First-principles data

formula; space group; theory; largest atomic magnetic moment [μB]; saturation magnetisation μ_0M_s [T]; magnitude of the spin polarisation P at the Fermi energy [%]; energy of the lowest non-ferromagnetic order relative to the ferromagnetic state [meV per magnetic atom]
HfMo2Mn; P4/nmm; r2SCAN; 3.42; 0.00; 0.00; -55